Within r²SCAN on HSE06 geometries, Os on Hf's site in monoclinic HfO2 (P21/c) (charge 0, spin 1, about C1 symmetry) is found to have a N↑ − N↓ summed over all Hf atoms of 0.04 electrons, a N↑ − N↓ summed over all O atoms of 0.49 electrons and a N↑ − N↓ summed over all Os atoms of 1.47 electrons.